Calculated properties

Formula & System & Theory & Remark & Result \\
\hline
amorphous InGaZnO$_4$ & O atom (bonded to 1 In, 1 Ga and 1 Zn; 3.60 Å from the defect) at an O vacancy (charge +2; the missing O was bonded to 1 In, 2 Ga and 1 Zn; nearest metals Ga at 2.3 Å, In at 2.4 Å, Ga at 2.5 Å, Ga at 2.8 Å and Zn at 2.9 Å) & LAK on r2SCAN geometries & such values missed their lab check; a learned potential made the glass & quadrupole coupling C_Q of ¹⁷O 4.39 MHz \\
a-In–Ga–Zn–O with cation ratio In:Ga:Zn = 1:2:1 & O atom (bonded to 1 Ga and 2 Zn; 3.43 Å from the defect) at an O vacancy (charge 0; the missing O was bonded to 1 Ga and 3 Zn; nearest metals Zn at 1.5 Å, Zn at 1.6 Å, Zn at 1.6 Å, Ga at 2.7 Å and In at 3.5 Å) & HSE06 on r2SCAN geometries & such values missed their lab check; a learned potential made the glass & quadrupole coupling C_Q of ¹⁷O 3.56 MHz \\
a-In–Ga–Zn–O with cation ratio In:Ga:Zn = 4:1:1 & O atom (bonded to 3 In; 2.77 Å from the defect) at an O vacancy holding one H (charge -1; as H on metal; the missing O was bonded to 3 In and 1 Zn; nearest metals Ga at 1.7 Å, In at 1.7 Å, In at 2.5 Å, In at 2.9 Å and Zn at 3.2 Å) & LAK on r2SCAN geometries & such values missed their lab check; a learned potential made the glass; metals trap two of the electrons, and in HSE06 such forms are almost never as stable as charge +1; the sign means little, as η is near 1 & quadrupole coupling C_Q of ¹⁷O -3.01 MHz \\
amorphous oxide of In and Zn in the atomic ratio 1:1 & O atom (bonded to 4 In; 3.10 Å from the defect) at an O vacancy (charge +2; the missing O was bonded to 4 In; nearest metals In at 2.3 Å, In at 2.3 Å, In at 2.3 Å, In at 2.5 Å and In at 3.3 Å) & HSE06 on r2SCAN geometries & such values missed their lab check; a learned potential made the glass; the structure isn't a minimum in HSE06; includes a lasting rearrangement of the glass & quadrupole coupling C_Q of ¹⁷O -1.30 MHz \\
a-In–Ga–Zn–O with cation ratio In:Ga:Zn = 1:4:1 & O atom (bonded to 4 Ga; 3.60 Å from the defect) at an O vacancy holding one H (charge -1; as H on metal; the missing O was bonded to 3 Ga; nearest metals Ga at 1.8 Å, Ga at 2.2 Å, Ga at 2.4 Å, Ga at 2.8 Å and Zn at 3.2 Å) & r²SCAN & such values missed their lab check; a learned potential made the glass; it may ionize in a larger cell; metals trap two of the electrons, and in HSE06 such forms are almost never as stable as charge +1 & quadrupole coupling C_Q of ¹⁷O 2.70 MHz; field-gradient asymmetry η 0.30 \\
amorphous In-Ga oxide (In:Ga = 2:1) & O atom (bonded to 1 In and 2 Ga; 3.72 Å from the defect) at interstitial H (charge -1; as a hydroxyl; nearest metals Ga at 2.4 Å, In at 2.6 Å, In at 2.6 Å, Ga at 2.8 Å and In at 2.9 Å) & LAK on r2SCAN geometries & such values missed their lab check; a learned potential made the glass; metals trap two of the electrons, and in HSE06 such forms are almost never as stable as charge +1 & quadrupole coupling C_Q of ¹⁷O 4.81 MHz \\
a-In–Ga–Zn–O with cation ratio In:Ga:Zn = 3:1:2 & O atom (bonded to 2 In and 1 Ga at 1.82 to 2.13 Å), quenched, defect-free, sample ID 3 & r²SCAN & such values missed their lab check; a learned potential made the glass & quadrupole coupling C_Q of ¹⁷O 4.68 MHz; field-gradient asymmetry η 0.48 \\
a-In–Ga–Zn–O with cation ratio In:Ga:Zn = 5:1:3 & O atom (bonded to 3 In and 1 Zn; 2.98 Å from the defect) at an O vacancy holding two H (charge 0; as two H on metals; the missing O was bonded to 3 In and 1 Zn; nearest metals In at 2.0 Å, In at 2.5 Å, Zn at 2.5 Å, In at 2.7 Å and In at 2.8 Å) & HSE06 on r2SCAN geometries & such values missed their lab check; a learned potential made the glass; includes a lasting rearrangement of the glass & quadrupole coupling C_Q of ¹⁷O 1.89 MHz \\
amorphous oxide of Ga and Zn in the atomic ratio 1:1 & O atom (bonded to 1 Ga and 3 Zn at 1.82 to 2.05 Å), quenched, defect-free, sample ID 1 & HSE06 on r2SCAN geometries & such values missed their lab check; a learned potential made the glass & quadrupole coupling C_Q of ¹⁷O -2.74 MHz \\
a-In–Ga–Zn–O with cation ratio In:Ga:Zn = 2:1:1 & O atom (bonded to 1 In and 2 Zn; 3.80 Å from the defect) at interstitial H (charge -1; as a hydroxyl; nearest metals In at 2.7 Å, In at 2.8 Å, In at 2.9 Å, Ga at 2.9 Å and Ga at 2.9 Å) & HSE06 on r2SCAN geometries & such values missed their lab check; a learned potential made the glass; metals trap two of the electrons, and in HSE06 such forms are almost never as stable as charge +1; includes a lasting rearrangement of the glass; the sign means little, as η is near 1 & quadrupole coupling C_Q of ¹⁷O -4.12 MHz \\
a-In–Ga–Zn–O with cation ratio In:Ga:Zn = 5:1:6 & O atom (bonded to 1 Ga and 3 Zn; 3.49 Å from the defect) at interstitial H (charge +1; as a hydroxyl; nearest metals Zn at 2.5 Å, In at 2.6 Å, In at 2.7 Å, In at 3.1 Å and Ga at 3.2 Å) & LAK on r2SCAN geometries & such values missed their lab check; a learned potential made the glass & quadrupole coupling C_Q of ¹⁷O -2.17 MHz \\
amorphous In2O3 & O atom (bonded to 4 In at 2.18 to 2.31 Å) (the higher in coupling of 2 such), defect-free, quenched sample 4 & LAK on r2SCAN geometries & such values missed their lab check; a learned potential made the glass & quadrupole coupling C_Q of ¹⁷O 2.70 MHz \\
amorphous Ga-Zn oxide (Ga:Zn = 2:1) & O atom (bonded to 1 Ga and 2 Zn; 3.65 Å from the defect) at interstitial H (charge -1; as a hydroxyl; nearest metals Ga at 2.4 Å, Ga at 2.4 Å, Ga at 2.5 Å, Ga at 2.5 Å and Ga at 2.6 Å) & LAK on r2SCAN geometries & such values missed their lab check; a learned potential made the glass; metals trap two of the electrons, and in HSE06 such forms are almost never as stable as charge +1 & quadrupole coupling C_Q of ¹⁷O 5.00 MHz \\
a-In–Ga–Zn–O with cation ratio In:Ga:Zn = 10:1:1 & O atom (bonded to 3 In at 2.08 to 2.19 Å), quenched, defect-free, sample ID 3 & r2SCAN with semicore states & such values missed their lab check; a learned potential made the glass & quadrupole coupling C_Q of ¹⁷O 5.83 MHz \\
a-In–Ga–Zn–O with cation ratio In:Ga:Zn = 2:1:2 & O atom (bonded to 1 In and 2 Zn; to 2 In and 1 Zn without the defect; 2.83 Å from the defect) at an O vacancy holding two H (charge 0; as two H on metals; the missing O was bonded to 1 In, 1 Ga and 2 Zn; nearest metals Zn at 2.0 Å, Zn at 2.0 Å, Ga at 2.5 Å, In at 2.8 Å and Zn at 3.1 Å) & LAK on r2SCAN geometries & such values missed their lab check; a learned potential made the glass; includes a lasting rearrangement of the glass & quadrupole coupling C_Q of ¹⁷O 3.34 MHz \\
a-In–Ga–Zn–O with cation ratio In:Ga:Zn = 2:2:1 & O atom (bonded to 2 In and 1 Ga; 2.49 Å from the defect) at interstitial H (charge -1; as H on metal; nearest metals In at 2.0 Å, Ga at 2.1 Å, In at 2.2 Å, Ga at 2.6 Å and Ga at 3.0 Å) & LAK on r2SCAN geometries & such values missed their lab check; a learned potential made the glass; usually not the lowest form at this charge & quadrupole coupling C_Q of ¹⁷O -3.70 MHz \\